compound & case & theory & remark & base-10 logarithm of the per-site net rate in s⁻¹ at 150 °C, assuming no competing reactions & base-10 logarithm of the per-site net rate in s⁻¹ at 250 °C, assuming no competing reactions & base-10 logarithm of the per-site net rate in s⁻¹ at 350 °C, assuming no competing reactions & base-10 logarithm of the per-site net rate in s⁻¹ at 450 °C, assuming no competing reactions \\
\hline
amorphous HfO₂ with 6.7×10¹⁴ OH/cm² & reaction C3H4F3S* + H* → CF3C2H4SH at a full inhibitor layer of CF3C2H4SH (bound by CF3C2H4SH + OH* → C3H4SF3* + H2O; 3.3 per nm²), 1.19 nm² cell & transition-state theory on HSE06-D3(BJ)//r²SCAN+rVV10 & r2SCAN+rVV10 missed its lab check on layers' densities and losses; no saddle was found; one patch of a glass that a learned potential made; the loss may only thin the layer & -10.7 & -5.1 & -1.3 & 1.4 \\